{"compound": "(0001) face of beta-Si₃N₄ carrying 6.0 NH₂ sites and 6.0 NH sites per nm²", "system": "band of the Si-N stretch of NH2 bonded to Si (mixed with the motion of the slab's own bonds; the lower in wavenumber of 2 such; one mode per cell) at the reacting site after the step Ru(chd)(CO)3 → Ru(chd)(CO)2* + CO (chd = 1,3-cyclohexadiene), 1.5 nm² supercell", "method": "PBEsol", "remark": "the product may have lower forms", "mean internuclear distance r of the bonds taking part in the stretch [angstrom]": 1.759}
{"compound": "α-cristobalite SiO2(101) with 4.9 single silanols per nm²", "system": "band of the O-H stretch of weakly hydrogen-bonded OH bonded to Hf and Si (one mode per cell) at the reacting site after the step O-Hf(OMe)3* + H2S → O-Hf(OMe)2(SH)* + MeOH (earlier: Hf(OMe)4 monomer binds at O-H and loses OMe as MeOH), 1.6 nm² cell", "method": "rev-vdW-DF2", "remark": "the product may have lower forms", "mean internuclear distance r of the bonds taking part in the stretch [angstrom]": 0.985}
{"compound": "amorphous InGaZnO₄ surface model (OH coverage = 6.9 nm⁻²)", "system": "band of the antisymmetric Si-O stretch of O bonded to Ga and Si (one mode per cell) at the reacting site after the step O-H* + O-Si(SiCl3)Cl2* → (O)2Si(SiCl3)Cl* + HCl (earlier: Si2Cl6 binds at O-H and loses Cl as HCl; SiCl3 = trichlorosilyl), 1.2 nm² supercell", "method": "r2SCAN+rVV10", "remark": "one small patch, and a learned potential made the glass; the product may have lower forms", "mean internuclear distance r of the bonds taking part in the stretch [angstrom]": 1.607, "Cartesian interatomic force constant along the bond [eV/Å²]": 30.0}